First-principles data

We ran DFT-LDA on perovskite SrZrO3 with 6 Sn for Zr in 8 formula units (one quasi-random cell, stress-free) (remark: not checked against measurements) and found that its ΔE_f w.r.t. 0.25 SrZrO3 + 0.75 SrSnO3 (both perovskite) is -32.4 meV per formula unit.